Calculated properties

HSE06 on r2SCAN geometries predicts that an O atom (bonded to 4 Zn; 2.61 Å from the defect) at an O vacancy holding one H (charge +1; as H on metal; the missing O was bonded to 1 In, 1 Ga and 2 Zn; nearest metals Ga at 2.0 Å, Zn at 2.2 Å, Zn at 2.4 Å, In at 3.0 Å and Ga at 3.1 Å) in InGaZnO4 with an amorphous structure (remark: such values missed their lab check; a learned potential made the glass; the sign means little, as η is near 1) has a nuclear quadrupole coupling constant C_Q of ¹⁷O of 1.67 MHz.